Within HSE06 on r2SCAN geometries, a Zn atom (bonded to 4 O; 2.31 Å from the defect) at interstitial H (charge +1; as a hydroxyl; nearest metals Zn at 2.2 Å, Zn at 2.3 Å, In at 2.4 Å, Zn at 2.8 Å and In at 2.9 Å) in amorphous indium zinc oxide with an atomic In:Zn ratio of 1:1 (remark: such values missed their lab check; a learned potential made the glass) is found to have a ⁶⁷Zn quadrupolar coupling constant C_Q of 22.1 MHz. Within ωB97M-V//ωB97X-D3(BJ), gaseous V(SiH3)Cl2 (name: dichloro(silyl)vanadium) (remark: not checked against measurements) is found to have an adiabatic ionization potential with rearrangement of the cation of 7.18 eV.